Calculated properties

rev-vdW-DF2 run on SiHCl2* on Si-terminated tetragonal WSi2(112) with O* preadsorbed at 12.9 nm⁻², surface cell area 1.24 nm² (remark: the surface itself rearranges; may include a further rebuilding of the surface) finished: net QTAIM charge on the adsorbate = -0.27 e, adsorption-induced work function change = -0.11 eV, ω_max of the adsorbate (harmonic) = 2183 cm^-1
DLPNO-CCSD(T)/CBS//B3LYP-D4 plus ωB97M-V/SMD solvation run on acid hydrolysis of the Al–N bond in the AlN cluster model Al(OH)2(H2O)-NH2 by aqueous H3O⁺, extra explicit H2O: 3, etchant: 1 mol/L, reaction type: hydrolysis (remark: this method missed its lab check; the change with temperature is unreliable; the metal has fewer neighbors than in many solids, so may react far more easily than its film; the metal may hold too few waters; ωB97M-V's barriers on metals are below measured ones) finished: log₁₀(k_TST/s⁻¹) per bond (80 °C, [etchant] = 1 M) = 5.9, log₁₀(k_TST/s⁻¹) per bond (160 °C, [etchant] = 1 M) = 5.3
r2SCAN run on added Y atom in a-Ni50Ta50, geometry-optimized from the largest cavities, site average (remark: not checked against measurements; a learned potential made the glass) finished: E_sol (ref. bulk Y) = 1.73 eV
HSE06 on r²SCAN geometries run on amorphous InGaO_x (In/Ga = 2/1), O atom (bonded to 1 In and 1 Ga; to 2 In and 1 Ga without the defect; 1.51 Å from the defect) at interstitial H (charge +1; as a hydroxyl; nearest metals In at 2.3 Å, Ga at 2.4 Å, Ga at 2.7 Å, In at 3.0 Å and In at 3.2 Å) (remark: such values missed their lab check; a learned potential made the glass) finished: NQCC C_Q for ¹⁷O = -6.12 MHz
r2SCAN run on ZrSiO4 (space group I41/amd), La on Zr's site next to N on O's site, in its lowest form at each charge (remark: the pair may not be bound; not checked against measurements) finished: Ω_rel for q = -1 with EF at the valence-band maximum = 19.6 Å3, Ω_rel for q = -1 with EF at the conduction-band minimum = 15.2 Å3
HSE06 ΔSCF on r²SCAN geometries run on wurtzite aluminum nitride, C_N-Sc_Al, charge +3, atom: Sc with 3 N at 2.03 to 2.09 Å and 1 C at 2.38 Å, part of the defect (remark: such values missed their lab check, which had only other elements; an unsure alignment) finished: ΔEB(Sc 2p) relative to Sc_Al (q = 0) = 1.93 eV
rev-vdW-DF2 run on HF* on Si-terminated tetragonal MoSi2(112) with F* preadsorbed at 16.9 nm⁻², surface cell area 1.24 nm² (remark: the surface itself rearranges; the layer has a lower arrangement that the search missed; may include a further rebuilding of the surface) finished: net QTAIM charge on the adsorbate = 0.00 e, adsorption-induced work function change = 0.02 eV, ω_max of the adsorbate (harmonic) = 3827 cm^-1
PBEsol on rescaled r²SCAN geometries run on Nb3Al (triniobium aluminide) (space group Pm-3n, cubic), free-standing (100) slab, 0.2 nm thick,, 1-atomic-layer film, top and bottom Al/Nb-terminated, 300 K, current along whichever in-plane ⟨100⟩ axis conducts more (remark: not checked against measurements; functionals differ widely on its moments) finished: Sharvin conductance per unit width = 3.15 G₀/nm, area-normalized ballistic conductance = 1.26 ×10¹⁵ S/m², ratio of ballistic conductance per cross-sectional area to that of the bulk = 1.30, bulk-normalized conductivity (CRTA, same τ as bulk) = 3.51, majority-spin fraction of the ballistic conductance = 32 %
RPBE run on Zn interface diffusion at the Cu(111) ∥ α-quartz SiO2(0001) CSL interface (O-terminated), coincidence-site match of 4:1 surface cells, θ = 0°, SiO2 strain 2.8%, 2.8% (remark: the same calculation in r2SCAN missed its lab check; an idealized interface; may depend on the cell's width) finished: Em of the Zn interstitial/interstitialcy along [-101] = 0.60 eV, Em of the Zn interstitial/interstitialcy along [1-21] = 0.60 eV
PBEsol on r²SCAN geometries run on added Ni atom in a-Zr2Al2O7, lowest-energy site per supercell, averaged over supercells (remark: not checked against measurements; a learned potential made the glass; charge or spin leaves the guest in some cells) finished: (0/+1) defect level above the top of the valence band = 2.75 eV, (−1/0) defect level above the top of the valence band = 3.37 eV
r²SCAN + T-matrix and Boltzmann transport run on ZnInGaO4 (space group R3m), Mn on Zn's site, ordered model, charge +3, 2 unpaired electrons, no free-carrier scattering, 1e20 defects/cm³, averaged over directions (remark: this method missed its lab check on dopants that give free carriers; the defect's scattering is probably a little low; leaves out scattering by the defect's spin or reorientation; the real, disordered material conducts heat much less well) finished: LTC at 300 K with the defect modelled solely by changes in interatomic force constants = 16.0 W/mK
HISS + one-dimensional multiphonon theory with HSE06 coupling run on wurtzite zinc oxide (space group P63mc, hexagonal), N_O-V_Zn, net magnetization 1 μB (q = 0), 2 μB (q = -1), metastable geometry for q = 0 (remark: one charge is never the lowest (negative U); may be a broken-symmetry spin state; from an extrapolated curve; near or past the s-wave limit, so it only shows fast capture; such values missed their lab check badly, and real capture can be far faster) finished: hole capture cross section by direct multiphonon emission at 300 K for the defect in charge state -1 = 4.4e-13 cm²
HSE06 run on 3C-gallium phosphide, Os_Ga defect, charge 0, spin 1/2, about C3v symmetry, nucleus: P with 1 Os at 2.27 Å and 3 Ga at 2.37 to 2.40 Å, 2.27 Å from the atom with the most spin, mean of 3 alike (remark: the isotropic part lacks core polarization) finished: ³¹P A-tensor principal component of least magnitude = -14.5 MHz, intermediate-magnitude principal value of the ³¹P hyperfine tensor = -26.4 MHz, ³¹P principal hyperfine coupling constant (largest in magnitude) = -32.6 MHz
HSE06 on r²SCAN geometries run on a-Ga2O3, Ga atom (bonded to 5 O; 3.24 Å from the defect) at interstitial H (charge +1; as a hydroxyl; nearest metals Ga at 2.4 Å, Ga at 2.5 Å, Ga at 2.5 Å, Ga at 2.6 Å and Ga at 3.0 Å) (remark: such values missed their lab check; a learned potential made the glass) finished: gallium-71 quadrupolar coupling C_Q = 16.1 MHz
PBEsol run on Zr diffusion along the coincidence interface of Ir(111) with Ti-terminated TiN(111), matched at 16:13 surface cells, rotated by 13.9°, TiN strained by 0.8% and 0.8% (remark: the same calculation in r2SCAN missed its lab check; an idealized interface) finished: relative stability of substitutional Zr (energy above the lowest-energy Zr state there) = 0.00 eV
RPBE//rev-vdW-DF2 run on reaction Ni(CH2CHCH2)(Cp)* + H* → Ni(CH2CHCH2)* + CpH* on Al-terminated Ni2Al3(10-11) (remark: this method puts whole depositions too far uphill) finished: surface reaction energy ΔE, each adsorbate in its own cell = -2.28 eV
RPBE//rev-vdW-DF2 run on reaction Cu(s) + CH3CH2I(g) → CuI(s) + 3/4 C(s) + 5/4 CH4(g) (remark: not checked against measurements) finished: electronic energy of reaction = -0.77 eV, reaction free energy at 200 °C with each gas at 1 bar = -0.87 eV, reaction free energy at 300 °C with each gas at 1 bar = -0.88 eV, reaction free energy at 400 °C with each gas at 1 bar = -0.89 eV
r²SCAN+rVV10//rev-vdW-DF2 run on AlH(CH3)2 adsorbed on the Al/Ru termination of RuAl(110) (remark: the same calculation in rev-vdW-DF2 missed its lab check on binding energies; some starts fell apart, so it may be short-lived; the slab's lower magnetic state isn't used) finished: harmonic-oscillator adsorption free energy at 10 Pa, 200 °C = -1.84 eV, harmonic-oscillator adsorption free energy at 10 Pa, 300 °C = -1.58 eV, harmonic-oscillator adsorption free energy at 10 Pa, 400 °C = -1.31 eV
HISS run on F_O in amorphous In-Ga-Zn-O (In:Ga:Zn = 1:3:2), O site with bonds of 1.85 Å to Ga, 2.06 and 2.12 Å to In and 2.47 Å to Zn before substitution (remark: a learned potential made the glass; not checked against measurements; one site in one model; it settled at another place or with other bonds) finished: Fermi level, counted upwards from the conduction band minimum, at which the ion takes two electrons and parts into a neutral O vacancy and a distant ion (charge +1) = 0.13 eV
HSE06 on r²SCAN geometries run on amorphous GaZnO_x (Ga/Zn = 1/1), Zn atom (bonded to 4 O; 2.37 Å from the defect) at interstitial H (charge +1; as a hydroxyl; nearest metals Zn at 2.3 Å, Ga at 2.3 Å, Zn at 2.4 Å, Ga at 2.6 Å and Ga at 2.6 Å) (remark: such values missed their lab check; a learned potential made the glass) finished: ⁶⁷Zn quadrupolar coupling constant C_Q = 27.5 MHz
rev-vdW-DF2 run on low-cristobalite SiO2(101) (single-silanol coverage: 4.9 nm⁻²), band of the O-H stretch of weakly hydrogen-bonded OH bonded to Si (the lower in wavenumber of 2 such; 2 modes per cell) at the reacting site before the step O-H* + SiMe3Cl → O-SiMe2Cl* + CH4, cell area 1.6 nm² finished: ⟨d⟩ of the stretching bonds = 0.981 Å
r2SCAN run on fluorinated bixbyite Y2O3(111), 3.1 bridge-bonded F per nm², recoil ejection of O from the surface, O bonded to 4 Y atoms of the slab and 1.78 Å lower than the highest atom, initial velocity along the outward normal, 1.94 nm² supercell, T = 0 K finished: ⟨d(O-Y)⟩ to the surface before the kick = 2.30 Å, q_Bader of the kicked O (before the kick) = -1.47 e, average net atomic charge (Bader) per Y atom bonded to it before the recoil is applied = 2.21 e
RPBE ΔSCF on r²SCAN+rVV10 geometries run on uncovered (110) face of tungsten, B atom (in BCl2; bonded to 2 Cl, and to 3 W of the surface) of the adsorbed product of the step BCl3 → BCl2* + Cl*, θ = 0.88 nm⁻² (remark: its lab check passed, but had no case like this; the product may have lower forms) finished: EB(B 1s) (EF = 0, calibrated to one experimental line) = 190.04 eV
r²SCAN+rVV10 run on hydroxyl-terminated α-Al2O3(0001) (15.3 μ-OH/nm²), band of the O-H stretch of hydrogen-bonded OH bonded to two Al and Ru (one mode per cell) at the reacting site after the step Ru(chd)(CO)3 → Ru(chd)(CO)2* + CO (chd = 1,3-cyclohexadiene), cell area 1.4 nm² (remark: such values missed their lab check in r2SCAN+rVV10; the product may have lower forms) finished: vibrational frequency in the harmonic approximation = 3468 cm^-1, ν̃_harm with H replaced by ²H = 2524 cm^-1